compound, symmetry, case, method, result
Ni3Pd3Sn2, P21/m, shear strain of +4.5% between the [001] and [010] directions, SG4, density of states within about 0.4 eV of the Fermi level 0.698 states/eV per atom; energy relative to the unstrained cell 5.819 meV/atom; shear stress 2.844 GPa
As2Sb2TiZr3, P3m1, "20% unlike-species pairs, P3m1 ordering", TPSS, density of states within about 0.4 eV of the Fermi level 0.377 states/eV per atom
In3O2Y6, I4/mmm, +1.6% isotropic strain within the (001) plane, hybrid DFT (HSE06), "density of states within about 0.4 eV of the Fermi level 0.357 states/eV per atom; energy relative to the unstrained cell 3.520 meV/atom; mean in-plane stress, positive in tension 1.768 GPa"
Ba2Nb5O9, P4/mmm, -, r²SCAN+SOC, density of states within about 0.4 eV of the Fermi level 0.177 states/eV per atom
HfWN2, P-6, -, DFT-LDA, density of states within about 0.4 eV of the Fermi level 0.157 states/eV per atom
Pd3TaTeSe7, Pm, -, r²SCAN+SOC, density of states within about 0.4 eV of the Fermi level 0.375 states/eV per atom
N2VZr, P3m1, +2% isotropic strain within the (0001) plane, DFT-LDA, density of states within about 0.4 eV of the Fermi level 0.631 states/eV per atom
MoWTl2O8, Immm, -, DFT (r2SCAN), density of states within about 0.4 eV of the Fermi level 0.296 states/eV per atom
C3Ge4Si6Zr, Cm, -, DFT (r2SCAN), density of states within about 0.4 eV of the Fermi level 0.209 states/eV per atom
Co4MnPb2Ti, P4/nmm, at the lattice parameters of TiMnCo4Sn2, DFT (r2SCAN), density of states within about 0.4 eV of the Fermi level 0.363 states/eV per atom; spin polarisation near the Fermi level 35.25 %; largest spin moment on one atom 3.524 μB
C5Ti2WZr2, R-3m, "0% unlike-species pairs, R-3m ordering", EV93, density of states within about 0.4 eV of the Fermi level 0.241 states/eV per atom
TaCoGe, P-43m, -, DFT (PBEsol), density of states within about 0.4 eV of the Fermi level 0.595 states/eV per atom; energy relative to the F-43m order 395.8 meV/atom
Fe6NiPt5, Immm, -1% isotropic strain within the (100) plane, DFT (r2SCAN), "density of states within about 0.4 eV of the Fermi level 0.622 states/eV per atom; spin polarisation near the Fermi level -56.18 %; largest spin moment on one atom 3.256 μB; energy relative to the unstrained cell 1.945 meV/atom; mean in-plane stress, positive in tension -2.410 GPa"
S7Sn3TaTe, P3m1, -, DFT-LDA, density of states within about 0.4 eV of the Fermi level 0.382 states/eV per atom
ordered Zr0.5Ti0.5N, C2, -, DFT (PBEsol), density of states within about 0.4 eV of the Fermi level 0.398 states/eV per atom
As5CTa6, Amm2, -, DFT (PBEsol), density of states within about 0.4 eV of the Fermi level 0.576 states/eV per atom